Calculated properties

Within r2SCAN+rVV10, orthorhombic Rb2AuVS4 [Fddd, orthorhombic] is found to have a magnitude of e²qQ/h at the V site of 0.242 MHz, a highest V NQR frequency of 0.050 MHz, an EFG tensor eigenvalue V_zz for S of 7.46 ×10²¹ V/m², a η_Q(S) of 0.69, a magnitude of e²qQ/h at the S site of 12.5 MHz and a highest S NQR frequency of 6.73 MHz.

Within r2SCAN, orthorhombic Sr7Ca5 [Cmmm, orthorhombic] is found to have a stiffness coefficient c44 of 15.3 GPa, a stiffness coefficient c55 of 14.5 GPa and a stiffness coefficient c66 of 16.2 GPa.

Within r2SCAN, Mg3Ir2In3 [P-62m] is found to have an imaginary part of the interband dielectric function at 0.5 eV of 53, an imaginary part of the interband dielectric function at 0.75 eV of 65, an imaginary part of the interband dielectric function at 1 eV of 46, an imaginary part of the interband dielectric function at 1.25 eV of 52, an imaginary part of the interband dielectric function at 1.5 eV of 36 and an imaginary part of the interband dielectric function at 2 eV of 14.

Within r2SCAN, tetragonal Hf4NbGa3 [I4/mcm, tetragonal] is found to have a ΔH_f of -0.50 eV per atom.